First-principles data

K4Cl2IBr (P2/m), 3 + 3 superlattice | DFT-LDA | mean distance from Br to its 6 nearest neighbours 3.206 Å | mean distance from I to its 6 nearest neighbours 3.333 Å